Computed values

PET-OMat-S (machine-learned potential) run on MgCdHg3S5 (R3m, #160) finished: ΔEf = -0.5 eV per atom
LDA run on monoclinic NiP2 (C2/c, #15), (010)-plane biaxial strain: -1.5% finished: computed min. direct gap = 0.369 eV [expt.: unstrained NiP2 (monoclinic, C2/c): band gap = 0.5 eV (polycrystal, thermal gap, extrapolated to 0 K, resistivity versus temperature)]
r²SCAN+SOC run on Nb4W5 (P-3m1, #164) finished: computed electronic band gap = 0.0 eV
r2SCAN run on Ga2AlAsSb2 (I-4m2, #119) finished: lowest q = 0 optical phonon frequency ν_opt (minus sign if imaginary) = 67.17 cm^-1
LDA run on In2B2AsBi3 (C2, #5) finished: ΔEf = 0.4 eV per atom
HSE06 run on ZrSi3CGe3 (Pmm2, #25) finished: computed electronic band gap = 0.0 eV
WC run on YNi3Cu2 (P6/mmm, #191), (0001)-plane biaxial strain: +0.75% finished: cell volume per atom = 14 Å³/atom
PET-OMAD-S+D3(BJ) (machine-learned potential) run on Ba6ZrSe8 (Fm-3m, #225) finished: Voigt-Reuss-Hill Poisson ratio ν_VRH = 0.267, longitudinal sound velocity vl (polycrystalline) = 3.690 km s⁻¹, S-wave velocity of the polycrystalline material = 2.079 km s⁻¹, θD from elastic constants = 212.0 K
HSE06 run on PdCd (Pm-3m, #221) finished: computed electronic band gap = 0.0 eV
MACE-MPA-0 (machine-learned potential) run on ordered Ba0.5Sr0.5Mg2 (F-43m, #216) finished: ΔEf = -0.1 eV per atom
PBEsol run on Li4SrBi2 (R-3m, #166) finished: B0 = 29 GPa
HISS run on Sr2TiGeO6 (Fm-3m, #225) (remark: doubtful) finished: hole effective mass mh* harmonically averaged over directions = 1.018 m_e
HSE06 run on NaIrSe2 (R-3m) finished: lowest q = 0 optical phonon frequency ν_opt (minus sign if imaginary) = 102.5 cm^-1
PBEsol run on NiAl4Ga (P4/mmm) finished: computed electronic band gap = 0.0 eV
r2SCAN run on FePt2Ni (P4/mmm) finished: total magnetic moment per atom = 1.3 μB/atom
HSE06 run on Sb5AlN3P3 (P3m1, #156) finished: cell volume per atom = 26 Å³/atom